Computed values

Crystal & Symmetry & Case & Method & Remark & Result \\
\hline
Ni2GaAl2 & P3m1 & - & r²SCAN & - & bulk modulus B$_{0}$ 146 GPa \\
Bi$_{2}$Ir$_{2}$O$_{7}$ & Fd$\bar{3}$m, #227 & - & r²SCAN & - & volume 12.5 Å3/atom \\
NO$_{2}$F & Cmc2$_{1}$, #36 & (100) facet & r2SCAN+rVV10 & - & E$_{vac}$ − E$_{VBM}$ 9.36 eV \\
Hf$_{4}$CN$_{3}$ & Pm$\bar{3}$m, #221 & - & r²SCAN & - & minimum principal-axis plasma energy ħω_p,min 7.52 eV; plasma frequency anisotropy ω$_{p}$,mid/ω$_{p}$,max along the principal axes 1; solar absorptance of a flat surface 19 %; light transmittance τ$_{v}$ of a layer of thickness 10 nm under daylight illumination 68 %; LSPR quality factor −ε′/ε″ (λ = 532 nm) 3.09; optical reflectivity at a wavelength of 532 nm 81 % \\
spinel MgIn2O4 & Fd-3m & (100) surface & r²SCAN & - & E$_{vac}$ − E$_{VBM}$ 5.89 eV \\
Sr$_{5}$V$_{3}$O$_{13}$ & P$\bar{3}$, #147 & - & r²SCAN & - & shear modulus G 33 GPa; E 86 GPa \\
Ni$_{5}$O$_{8}$ & C2/m, #12 & - & r2SCAN+U & - & volume 10.3 Å3/atom \\
TiMo$_{2}$Te$_{6}$ & Cm, #8 & - & r2SCAN+rVV10 & the magnetic order is undecided & maximum atomic magnetic moment μ$_{max}$ 0.51 μ_B; μ_0M_s 0.00 T; absolute value of the spin polarization at E$_{F}$ 0.00 %; lowest energy among non-FM spin configurations, referenced to FM -4 meV per magnetic atom \\